First-principles data

formula; symmetry; case; functional; remark; result
aluminium antimonide; #216; slip by 1/2[11̄0] on the (111) plane, in the shuffle set, with 10×10²⁰ free holes per cm³; HSE06 on r2SCAN geometries; not checked against measurements; γus (normal relaxation only) 934 mJ/m²
Pt(MeCp)Me3 adsorbed on bare NiSi(010), in the setting Pnma, whose b is the shortest axis; -; coverage 0.89 per nm², intact; vdW-DF2; "partly dissociated, with a bond stretched by over 18%; the thin slab distorts; the surface is metastable, as it has a lower form; at best metastable, as a reacted form is lower in r2SCAN+rVV10"; d_min(Pt_ads-Si_surf) 2.59 Å
F-terminated amorphous Al₂O₃ (7.2 F nm⁻²); -; "surface Al atom (bonded to F and 3 O, and to N of the adsorbate; 1.5 Å below the adsorbate-free surface's top heavy atom) beside intact adsorbed SiH3(NiPr2), coverage 0.90 per nm²"; r2SCAN+rVV10; "one small patch, and a learned potential made the glass; the surface is metastable, as it has a lower form; a bond of the surface opens"; "aluminum–fluorine bond length 1.80 Å; distance from Al to its nearest bonded O neighbour 1.83 Å; longest Al–O bond 1.96 Å; length of the Al-N bond to the adsorbed species 2.12 Å"
bare C54-TiSi₂(001) slab; -; "HfCl4 adsorbed on a full inhibitor layer of butanethiol (bound by BuSH → C4H9S* + H*; 5.1 per nm²), 1.57 nm² cell"; r2SCAN+rVV10; the slab has a lower form; "nearest-neighbor distance from the molecule's Hf to inhibitor H 3.06 Å; precursor Hf height relative to the top of the undisturbed layer (highest heavy atom) 1.8 Å; adsorbate net charge from Bader analysis 0.01 e"
amorphous InGaZnO₄ (a-InGaZnO₄); -; Ga atom (bonded to 5 O at 1.89 to 2.00 Å), defect-free, quenched sample 1; r2SCAN with semicore states; "such values missed their lab check; a learned potential made the glass; the sign means little, as η is near 1"; ⁷¹Ga quadrupole coupling C_Q (eQV_zz/h) 19.3 MHz
Ru(0001), with a quarter layer of O in hcp hollows (2×2); -; "surface Ru atom (bonded to H and 9 Ru, and to C of the adsorbate; 1.2 Å below the adsorbate-free surface's top heavy atom) beside intact adsorbed CH3, coverage 0.99 per nm²"; r2SCAN ΔSCF on r2SCAN+rVV10 geometries; -; "Ru 3d5/2 core-level binding energy relative to EF (calibrated against one experimental peak) 279.63 eV; Ru 3d5/2 relative binding energy (substrate line set to zero) -0.37 eV; initial-state contribution to the substrate-referenced ruthenium 3d5/2 binding-energy shift -0.32 eV; final-state contribution to the Ru 3d5/2 core-level shift relative to the substrate peak -0.05 eV"
wurtzite Al₀.₇₅Sc₀.₂₅N doped with 16.7% Y on the cation sites; -; (0001) film at +1% biaxial strain, one quasi-random Al28Sc12Y8N48 cell; DFT-LDA; the same calculation in r2SCAN+rVV10 missed its lab check; kt2 (electromechanical coupling) 30.3 %
the 180° domain wall on (10-10) in wurtzite AlP; -; the zigzag inversion boundary IDB*, at -3% biaxial strain across the polar axis; HSE06 on r2SCAN+rVV10 geometries; not checked against measurements; "domain wall energy 241.5 mJ/m²; areal energy barrier for rigid domain-wall motion by one step 538.0 mJ/m²"
one W atom filling a single Si vacancy in the top atomic layer of the Si-terminated (011) facet of PtSi; -; axes b < a < c, W relaxes off the site; rev-vdW-DF2; this method missed its lab check on pure metals; "substitution energy E_sub (W on the Si site, elemental solid reference states) 3.37 eV; energy of segregation from the corresponding site 5.1 Å deep to this site (negative if favorable) -0.20 eV"
adsorbed CH₃CH(C)NC(CH₃)NCH(CH)CH₃ on Co(0001); -; -; rev-vdW-DF2; -; "net Bader charge of the adsorbate -1.27 e; work function change upon adsorption at one adsorbate per 1.33 nm² -1.13 eV; highest harmonic vibrational frequency of the adsorbate 3061 cm⁻¹"
non-crystalline HfF₄; -; reaction Hf* + F* + Si(CH3)3(OCH3)(g) → Hf(OCH3)* + SiF(CH3)3(g) at a top Hf atom (originally bonded to 6 F), 1.39 nm² cell; ωB97M-V//r2SCAN+rVV10; "not checked against measurements; one site of one small amorphous model"; ΔE of ligand uptake -0.51 eV
hydrolytic cleavage of the silicon–oxygen bond of the SiO₂ model compound Si(OSiH₃)F₂-OSiH₃ by H₃O⁺ in aqueous acid; -; 3 further explicit waters, etchant at 1 mol/L, associative path; LC-ωPBE-D3(BJ)/SMD//B3LYP-D4; "this method missed its lab check; probably too high, as the hydronium must stay beside the bond"; "Gibbs free energy of association of the separated reactants into the reactant complex at 25 °C 39.6 kJ mol⁻¹; free energy of the Si–O bond-forming transition state TS1 relative to the isolated reactants at 25 °C 76.2 kJ mol⁻¹; free energy of intermediate 1 (adduct) at 25 °C with respect to the separated reactants 69.8 kJ mol⁻¹; relative Gibbs energy of TS2 (hydrogen transfer, 25 °C, separated reactants as zero) 76.9 kJ mol⁻¹; second-intermediate free energy referenced to the free reactants (adduct, 25 °C) 76.3 kJ mol⁻¹; ΔG(INT3, adduct) vs. separated reactants at 25 °C 76.1 kJ mol⁻¹"